Computed values

Al-site Cu at the [1-10] symmetric tilt Σ3 (111) grain boundary in CsCl-type RhAl, Γ = 1/0.61 atoms/nm² by PBEsol (remark: not checked against measurements) → energy of the solute at its most stable segregation site minus that on a substitutional site in bulk RhAl -0.25 eV